one-shot HSE06 on r²SCAN+rVV10 orbitals and geometries run on free-standing HfO2 slab (parent phase: monoclinic P21/c, orientation: (001), cation layers: 6), 2×1 cell, bare faces, 1 calcium in place of hafnium and 1 oxygen vacancy per 53 Å² cell, dopants in the first cation layer from the surface (remark: not checked against measurements) finished: solution energy (taking up rock-salt CaO and giving off monoclinic HfO2) = -0.814 eV per Ca
r²SCAN on r²SCAN+rVV10 geometries run on substrate-free ultrathin film of anatase-type TiO2 (parent space group I41/amd, (101) orientation, 6 cation layers), 2×1 cell, bare faces, 1 calcium in place of titanium and 1 oxygen vacancy per 39 Å² cell, dopants in the first cation layer from the surface (remark: not checked against measurements) finished: solution energy (taking up rock-salt CaO and giving off rutile TiO2) = 0.320 eV per Ca, change on doping in the vacuum-level step (face near the dopants minus far face) = -1.50 eV